Simulation summary

Pd8Sn2P in C2/m by r2SCAN meta-GGA -> real part of the dielectric function at 633 nm -4.6, imaginary dielectric function ε2(633 nm) 18